DFT results

compound	symmetry	theory	remark	maximum zone-center phonon frequency (no LO-TO splitting) [cm-1]	experiment
beta-quartz-type BeF2	-	r2SCAN	has imaginary modes; without LO-TO splitting	890	-
Ag3 Se8 Y3 Zr1	R-3m, no. 166	r2SCAN+rVV10	has imaginary modes; without LO-TO splitting	217	-
Hf1 Nb1 O4	I4_1md, no. 109	r2SCAN	without LO-TO splitting	790	-
Cs2 O4 U1	I4/mmm, no. 139	r2SCAN	without LO-TO splitting	667	-
Co3(C4O4)2(OH)2	C2/m, no. 12	r2SCAN	has imaginary modes; without LO-TO splitting	3806	-
Co1 F4 Rb2	I4/mmm, no. 139	r2SCAN+U	without LO-TO splitting	392	-
CaLu2O4	Pnma	r2SCAN	without LO-TO splitting	663	-
Ca1 Co2 Si2	I4/mmm, no. 139	r2SCAN	without LO-TO splitting	402	-
Mn1 Rb2 S2	Ibam, no. 72	r2SCAN+rVV10	without LO-TO splitting	306	-
La1 Na1 Se2	R-3m, no. 166	r2SCAN+rVV10	without LO-TO splitting	184	-
Y2CrVO8	F222	r2SCAN+U	without LO-TO splitting	910	-
Cu2 In1 O4	I4_1/a, no. 88	r2SCAN	without LO-TO splitting	671	-
B6 In1 Mn1 O18 Sr6	P-1, no. 2	r2SCAN+U	without LO-TO splitting	1318	-
Ti2VO6	Pnnm	r2SCAN+U	without LO-TO splitting	822	-
Bi1 Fe1 O3	R3m, no. 160	r2SCAN+U	has imaginary modes; without LO-TO splitting	618	Bi1 Fe1 O3 (rhombohedral R3c): highest zone-centre phonon 525 cm⁻¹ (bulk sample, E mode, Raman spectroscopy)
LaAgO3	Pbcm	r2SCAN	without LO-TO splitting	644	-